WC gives LiMg2 (space group P-6m2) a theoretical bandgap energy of 0.00 eV.